First-principles data

tetragonal Al₂SbAs [P4̄m2], calcium incorporated on the aluminum sublattice, alloy with ordered site occupancies by r2SCAN+rVV10 (remark: this charge state isn't settled) => shortest Ca–As separation, defect charge 0 2.75 Å, off-center displacement of Ca (charge state 0) 0.54 Å